{"formula": "Rh6 adsorbed on clean wurtzite ZnO(101̄0)", "case": "lowest-energy structure lying parallel to the surface", "xc": "r2SCAN+rVV10", "remark": "the program warned about an electronic state; the flat form isn't level", "shortest intracluster Rh–Rh distance [Å]": 2.31, "shortest bond length to surface O [Å]": 1.96, "Bader net charge on the supported cluster (positive = electron-deficient) [e]": 0.38, "sum of the Hirshfeld spin moments of the cluster atoms [μB]": 4.2, "adhesion energy of the cluster to the support, without cluster relaxation energy (positive = attractive) [eV]": 7.65}
{"formula": "solid Ga2(tBu-dad)2H2", "case": "molecular solid, space group P21/c, 2 f.u. per primitive cell, ordered approximation to the disordered crystal", "xc": "rev-vdW-DF2", "crystal density [g/cm^3]": 1.359, "unique-axis cell parameter [Å]": 9.714}
{"formula": "gaseous InH(OMe)2⁺", "case": "doublet, rearranged, cation of: hydridodimethoxoindium", "xc": "ωB97X-D3(BJ)", "ZPE correction [eV]": 2.397}
{"formula": "the reaction CH3CHCHC* → CH2CHCHC* + H* on Al-terminated RuAl(100)", "xc": "rev-vdW-DF2", "remark": "the barrier may be too low, as DFT didn't follow the whole path", "C-H bond length in the transition state (breaking bond) [Å]": 1.98, "absolute value of the transition-state imaginary frequency, frozen slab [1/cm]": 335, "net atomic Bader charges summed over the adsorbate in the transition state [e]": -2.27, "ZPE(TS) − ZPE(reactant state) [eV]": -0.16}
{"formula": "anatase-type TiO₂", "case": "(001) film at +3% biaxial strain, space group P41212, the ideal anatase cell's axes a ≤ b", "xc": "PBEsol on r2SCAN+rVV10 geometries", "remark": "this method missed its lab check", "ε∞,aa": 6.71, "high-frequency dielectric constant along b": 6.71, "optical permittivity ε∞ along c": 6.43}
{"formula": "wurtzite ZnO with uncompensated vacancies on 4.17% of the O sites", "case": "stress-free, Zn48O46 cell, single domain", "xc": "DFT-LDA", "remark": "not checked against measurements", "elastic stiffness constant C11 [GPa]": 214, "elastic stiffness constant C12 [GPa]": 129, "elastic stiffness constant C13 [GPa]": 110, "elastic stiffness constant C33 [GPa]": 219, "elastic stiffness constant C44 [GPa]": 39}
{"formula": "SiO₂ in a low-density amorphous state", "case": "one HCl molecule, at the saddle point of the hop through one cell's limiting aperture, a ring window of 9 Si and 9 O atoms, centered 2.72 Å from the closest atom of the undeformed glass, nearest contact H–O 2.71 Å", "xc": "r2SCAN+rVV10", "remark": "the glass is a bond-switching model; the top is approximate, as no saddle converged", "highest harmonic normal-mode frequency of the gas species with the glass network fixed [1/cm]": 2930, "2nd highest harmonic frequency of the guest (host atoms fixed) [1/cm]": 240, "3rd highest guest harmonic frequency in the frozen-host approximation [1/cm]": 170, "harmonic wavenumber ν̃ of the 4th highest guest mode in a rigid glass matrix [1/cm]": 150, "harmonic wavenumber ν̃ of the 5th highest guest mode in a rigid glass matrix [1/cm]": 90}
{"formula": "MoO₃(C₂H₃NO₂)²⁻ ion in water solution", "case": "distorted trigonal bipyramidal, singlet, ligand bound by 1 O on N and 1 carbonyl O; ligand, in any protonation state: acetohydroxamate", "xc": "B3LYP-D4/C-PCM with no outer waters", "vibrational ZPE [kJ mol⁻¹]": 167.6, "ligancy of Mo": 5}
{"formula": "unsupported 14-cation-layer slab model of the (011̄2) surface of α-Ga₂O₃ (corundum, R3̄c)", "case": "bare slab, Miller indices for a 5.0 × 5.0 × 13.4 Å cell", "xc": "one-shot HSE06 on r2SCAN+rVV10 orbitals and geometries", "remark": "not checked against measurements; the k-mesh can miss a band edge", "electron affinity from the bulk CBM, averaged over both surfaces [eV]": 3.52}
{"formula": "a shorted capacitor of polar (Pca21) Hf0.5Zr0.5O2 (001) between O-ended RuO2(100) electrodes", "case": "8 cation planes thick, ordered alloy, rutile RuO2 strained to fit the film, abrupt single-domain model, polarization counted from cubic fluorite", "xc": "r2SCAN+rVV10", "remark": "not checked against measurements", "algebraically smaller principal strain of the electrode made commensurate with the film (compression negative) [%]": -4.0, "first principal strain ε1 of the electrode lattice-matched to the film (tension positive) [%]": -1.3}
{"formula": "Mo(110) (clean surface)", "case": "ordered monolayer of the thiol C6H6S (R-SH → RS* + ½ H2, R = phenyl), packing density 4.77 molecules/nm², 2 per supercell", "xc": "optB88-vdW on rev-vdW-DF2 geometries", "remark": "not checked against measurements", "reaction energy per molecule relative to the uncoated surface and gas-phase molecules (negative = favorable) [eV]": -2.86}
{"formula": "non-crystalline In–Ga–Zn oxide with [In]:[Ga]:[Zn] = 1:1:4", "case": "nearest metal to an H on metal at interstitial H (charge -1)", "xc": "r2SCAN ΔSCF", "remark": "not checked against measurements; a learned potential made the glass; some sites include a lasting rearrangement of the glass; most sites probably have a lower form", "1σ spread of the Ga 2p core-level binding-energy shift over 4 sites where that atom is Ga [eV]": 0.33, "1σ spread of the Zn 2p core-level binding-energy shift over 10 sites where that atom is Zn [eV]": 0.15}
{"formula": "amorphous ternary oxide containing indium and zinc in a mole ratio of 1 to 5", "case": "O atom (bonded to 3 Zn; 2.81 Å from the defect) at an O vacancy (charge +2; the missing O was bonded to 4 Zn; nearest metals Zn at 2.1 Å, Zn at 2.5 Å, Zn at 2.6 Å, Zn at 2.7 Å and Zn at 3.7 Å)", "xc": "DFT (r2SCAN)", "remark": "such values missed their lab check; a learned potential made the glass; includes a lasting rearrangement of the glass", "C_Q (e²qQ/h) of ¹⁷O [MHz]": 2.52, "EFG asymmetry parameter η": 0.47}
{"formula": "gas-phase abstraction Al(CH3CH(CH3)O)(CH3)2 + OH → Al(CH3CH(CH2)O)(CH3)2 + H2O", "xc": "transition-state theory with Eckart tunneling on PBE0-D3(BJ)//ωB97X-D3(BJ)", "remark": "in ωB97M-V at 300 °C it's limited by collisions, so only an upper bound; overstated, as the saddle lies below the reactants; the pair may be trapped as a complex", "log10 rate constant (cm3 molecule-1 s-1, 100 °C, high-P limit)": -9.2, "log10 rate constant (cm3 molecule-1 s-1, 200 °C, high-P limit)": -9.2, "log10 rate constant (cm3 molecule-1 s-1, 300 °C, high-P limit)": -9.1, "log10 rate constant (cm3 molecule-1 s-1, 400 °C, high-P limit)": -9.1}
{"formula": "gaseous ZrBr3⁻", "case": "triplet, anion of: zirconium tribromide", "xc": "ωB97M-V//ωB97X-D3(BJ)", "remark": "the singlet is spin-contaminated, so the true gap may differ much; a ground state's spin is unsure", "singlet–triplet splitting ΔEST (singlet minus triplet, no ZPE) [eV]": 0.02}
{"formula": "reaction of adsorbed Si₃H₈ with adsorbed Cl to form adsorbed SiH₃SiH₂SiH₂ and adsorbed HCl on the Si-terminated (112) surface of WSi₂ in the tetragonal structure", "xc": "rev-vdW-DF2", "remark": "this method missed its lab check", "activation energy relative to the separately adsorbed reactants [eV]": 1.41}
{"formula": "InGaZnO₄ in a low-density amorphous state at 5.24 g/cm³", "case": "O atom (bonded to 2 Ga and 1 Zn; 3.11 Å from the defect) at interstitial H (charge +1; as a hydroxyl; nearest metals Ga at 2.4 Å, In at 2.6 Å, Zn at 3.2 Å, Zn at 3.4 Å and Ga at 3.8 Å)", "xc": "HSE06 on r2SCAN geometries", "remark": "such values missed their lab check; a learned potential made the glass; the structure isn't a minimum in HSE06; the sign means little, as η is near 1", "C_Q (e²qQ/h) of ¹⁷O [MHz]": 5.24}
{"formula": "clean (101̄0) surface of GaN", "case": "reaction Al (adatom) + Ga (top layer) → Al (top layer) + Ga (adatom) (an adatom's exchange into the top layer), 1.32 nm² slab cell", "xc": "RPBE//r2SCAN+rVV10", "remark": "not checked against measurements", "ΔE‡ [eV]": 1.01, "activation energy for the back reaction [eV]": 2.74}
{"formula": "β-Si3N4", "sg": "P63/m", "case": "C on Si's site next to C on Si's site, charge -2, Cs symmetry, local vibrational mode: the highest of 3 found about its light atoms, shared by the defect's C and C", "xc": "RPBE at r2SCAN's lattice", "remark": "further local modes may be missing", "vibrational wavenumber in the harmonic approximation using a cell with 84 sites and a single k point [1/cm]": 1220}
{"formula": "layered hexagonal phase of AlN with an indium cation fraction of 8.33%, constrained to stay flat", "case": "in-plane lattice fixed to that of wurtzite (0001) at -1% biaxial strain, one Al₄₄In₄N₄₈ special quasirandom structure", "xc": "r2SCAN+rVV10", "remark": "not checked against measurements", "energy difference from the wurtzite film, E − E_film(wurtzite) [meV per formula unit]": 554.2}
{"formula": "the reactant complex of the gas-phase oxygen transfer Co(CO)2(NO) + N2O → CoO(CO)2(NO) + N2", "case": "singlet", "xc": "ωB97X-D3(BJ)", "remark": "spin-contaminated", "molar entropy at 298 K and 1 bar referenced to the isolated reactants [J/(mol K)]": -143.4, "cobalt–nitrogen interatomic distance for the additional bond joining the reactants [Å]": 2.06, "MBO(Co–N) for the additional bond between reactants 1 and 2": 0.26, "Hirshfeld charge of the first reactant fragment [e]": -0.12, "magnitude of the net spin population on the first reactant's atoms": 0.00}
{"formula": "4H-SiC", "sg": "P6₃mc", "case": "Niᵢ center, 4H polytype, neutral, 1e20 defects/cm³, 300 K, relaxation-time approximation", "xc": "HSE06 (partly with r2SCAN force constants) + T-matrix and Boltzmann transport", "remark": "the same calculation in r2SCAN missed its lab check; from a small supercell, whose images affect the defect strongly", "cut-off frequency below which phonon modes account for 50% of the lattice heat conduction [THz]": 2.7, "cutoff phonon mean free path for 50% accumulation of κ_lat [nm]": 1000}
{"formula": "gaseous SbHCl2⁻", "case": "doublet, anion of: dichlorohydridoantimony", "xc": "ωB97X-D3(BJ)", "harmonic vibrational wavenumber (mode 1 of 6, in increasing order) [1/cm]": 63, "harmonic vibrational wavenumber (mode 2 of 6, in increasing order) [1/cm]": 102, "harmonic vibrational wavenumber (mode 3 of 6, in increasing order) [1/cm]": 208, "harmonic vibrational wavenumber (mode 4 of 6, in increasing order) [1/cm]": 240, "harmonic vibrational wavenumber (mode 5 of 6, in increasing order) [1/cm]": 758, "harmonic vibrational wavenumber (mode 6 of 6, in increasing order) [1/cm]": 2003}
{"formula": "regular Si-Si bond near the SiO₂/Si(110) interface (model 2)", "case": "1.9 Å into Si from interface 2, site bonded to 1 O and 3 Si", "xc": "TASK", "remark": "one site in one model; shallow levels aren't counted", "stable charge state throughout the Si band gap [e]": 0.00}